First-principles data

We ran r2SCAN+rVV10 on the band of the antisymmetric C-H stretch of CH3 bonded to Si (6 modes per cell) at the reacting site before the step O-SiMe3* + InMe3 → O-InMe2* + SiMe4 (earlier: SiMe3(NMe2) binds at O-H and loses NMe2 as HNMe2) on hydroxylated α-cristobalite SiO2(101) (single silanols, 4.9 OH/nm²) (1.6 nm² cell) and found that its mean length of the bonds involved in the stretch is 1.095 Å and its bond-projected interatomic force constant in Cartesian coordinates is 30.0 eV/Å².